compound; symmetry; method; result
rhombohedral Ag1 Mg2 Zn3; No. 166; r²SCAN; "average Bader charge of Mg 1.54 e; average Bader charge of Ag -1.28 e; average Bader charge of Zn -0.60 e"
rhombohedral F6 In1 K1 Na2; No. 146; r²SCAN; "average Bader charge of K 0.90 e; average Bader charge of Na 0.91 e; average Bader charge of In 2.17 e; average Bader charge of F -0.81 e"
Y2OTe2; Ibam; r²SCAN+rVV10; "mean Bader basin volume V_Bader of Y 15.2 Å³; mean Bader basin volume V_Bader of O 14.0 Å³; mean Bader basin volume V_Bader of Te 39.8 Å³"
CeZnGeH; P3m1; r²SCAN; "main component Vzz of the EFG tensor at Zn 3.37 ×10²¹ V/m²; asymmetry parameter η of the Zn EFG tensor 0.00; Zn quadrupolar coupling constant CQ (absolute value) 9.93 MHz; highest Zn NQR frequency 2.98 MHz; main component Vzz of the EFG tensor at Ge -2.72 ×10²¹ V/m²; asymmetry parameter η of the Ge EFG tensor 0.01"
tetragonal Au2 Ca1 Sc2; No. 127; r²SCAN; "CIE 1976 lightness 80; colour parameter a* -1; b* value 15; CIELAB chroma C* 15"
monoclinic Pd1 Pt1 S4; No. 12; r²SCAN+rVV10; "dE_g/dP -164 meV/GPa; theoretical band gap volume deformation potential 5.39 eV; theoretical V(∂Eg^dir/∂V) 2.18 eV; bulk modulus −V(∂P/∂V) 32.9 GPa"
MnScInSe3; Cmcm; HSE; theoretical band-gap energy 1.7 eV
tetragonal Co2 F7 Rb3; No. 139; HSE; theoretical smallest direct band-gap energy Eg,dir 5.13 eV
monoclinic Co1 F3; No. 12; HSE; theoretical smallest direct band-gap energy Eg,dir 4.23 eV
rhombohedral Ge1 Rh3 Sr2; No. 166; r²SCAN; maximum ρλ over the transport axes 18.7 ×10⁻¹⁶ Ω m²
tetragonal Co4 Si7 Ta4; No. 139; r²SCAN; bulk modulus B0 237 GPa
orthorhombic Fe1 O4 Ta1; No. 30; r²SCAN+U; "shear modulus of elasticity 87.2 GPa; modulus of elasticity in tension 229 GPa; Poisson's ratio ν 0.32; mass per unit volume 7.61 g/cm³; bulk modulus −V(∂P/∂V) 206 GPa; A^U 0.17"
tetragonal Ca1 Mg6 Ni1 O8; No. 123; r²SCAN+U; "distance between the nearest magnesium and oxygen atoms 2.01 Å; distance between the nearest nickel and oxygen atoms 2.14 Å; distance between the nearest calcium and oxygen atoms 2.16 Å"
monoclinic Al3 Mg1 Pt1; No. 11; r²SCAN; elastic constant C46 0.5 GPa
rhombohedral Cd1 F8 Rb3 Tl3; No. 166; r²SCAN; formation energy from the elements -2.4 eV/atom
4H-BaCrO3; No. 194; r²SCAN+U; "ħω_p 1.40 eV; RMS Fermi velocity 1.26 ×10⁵ m/s; product of resistivity and mean free path 35.3 ×10⁻¹⁶ Ω m²; lowest Drude plasma frequency 1.22 eV; Drude plasma energy (maximum over directions) 1.71 eV; ρλ product along the best axis 27.5 ×10⁻¹⁶ Ω m²"
hexagonal Ga3 Ir2 Rh1 Ti3; No. 189; r²SCAN; maximum ρλ over the transport axes 118 ×10⁻¹⁶ Ω m²
tetragonal Ge3 Ni1 Rh1 Sc1; No. 139; r²SCAN; "absorption cross section per unit volume of a small sphere in water from 400 to 700 nm 14 μm²/μm³; absorption cross section per unit volume of a small sphere in water from 700 to 1350 nm 5.0 μm²/μm³"
monoclinic C14H10CdN12S2; No. 14; r²SCAN + spin-orbit coupling; "energy separation of the spin-split valence bands 0.00 meV; valence-band spin-splitting constant 0.00 eV Å; conduction-band spin splitting Δc 0.00 meV; k-linear conduction-band spin-splitting coefficient 0.00 eV Å"
trigonal Ba1 F6 Ga1 In1; No. 156; r²SCAN shifted to the HSE06 gap; "refractive index in the long-wavelength limit 1.72; electronic contribution to the dielectric constant 2.95; refractive index at 589 nm 1.75; Δn(λ → ∞) 0.029; birefringence (λ = 589 nm) 0.033; Abbe number Vd 28"
orthorhombic Pr1 Re4 Si2; No. 65; r²SCAN; "450 nm reflectance 46 %; 550 nm reflectance 41 %; 633 nm reflectance 41 %; 650 nm reflectance 42 %"
trigonal In3 Ir2; No. 164; r²SCAN; "CIE 1976 lightness 73; colour parameter a* -2; b* value 9; CIELAB chroma C* 9"
cubic B6 Ni21 Yb2; No. 225; r²SCAN; mass per unit volume 9.28 g/cm³
tetragonal Ni5 Sb1 Zn2; No. 139; r²SCAN; "average Bader charge of Ni -0.15 e; average Bader charge of Zn 0.23 e; average Bader charge of Sb 0.31 e"